{"formula": "ZnPd2Au", "sg": "P4/mmm, tetragonal", "xc": "HISS", "remark": "doubtful: it relaxed to a cell whose proportions differ from the given one's by over 8%", "electronic density of states near the Fermi level (within about 0.2 eV) [states/eV per atom]": 0.185, "Fermi velocity averaged over the Fermi surface [10⁵ m/s]": 9.598}